- Ca2PtPd3Ga4 (P-4m2), neutral calcium-on-palladium antisite (5-fold site), 30-atom cell: HISS DOS near EF (about ±0.4 eV) 0.332 states/eV per atom
- K3Ag2F7 (Ccce), gold at the silver position, 1 in 4: SevenNet-0 (machine-learned potential) substitutional energy 0.6 eV
- Ca3Hg2AsP3 (Cm): PET-OMAD-S (machine-learned potential) modulus of rigidity (Hill average) 30.30 GPa, Hill-averaged Young's modulus 76.59 GPa, largest normal-mode wavenumber at the simulation cell's Brillouin-zone center 318.3 cm-1, energy of mixing ΔE_mix (reference states: Ca3Hg2As4 and Ca3Hg2P4, both in space group C2/m) 10.85 meV per atom, Poisson's ratio (Hill) 0.264, longitudinal acoustic velocity (polycrystalline average) 4.025 km/s
- Zn2HfO4 (Pbam): PBEsol bulk modulus B0 171 GPa